[r2SCAN+rVV10] ULiBr4 (C2/m): computed minimum direct band gap = 1.07 eV, computed E_g (with SOC) = 0.85 eV
[HSE06] (10-11) CaBaAs2 surface (P-6m2), top layer half a layer of As, then Ca, from the bulk band edges: E_vac − E_CBM = 3.34 eV